First-principles data

[r²SCAN on HSE06 geometries] 4H-SiC, Si-F pair (Si_C–Fᵢ), 4H polytype, charge 0, spin 1/2, on the hexagonal site of C, about Cs symmetry, nucleus: Si with 1 F at 1.90 Å and 4 Si at 2.18 to 2.24 Å, part of the defect and with the most spin (remark: this charge is never the stable one; the isotropic part lacks core polarization): ²⁹Si isotropic hf coupling (A_xx + A_yy + A_zz)/3 = -41.8 MHz, anisotropic ²⁹Si hyperfine constant b (A∥ = a + 2b) = -31.8 MHz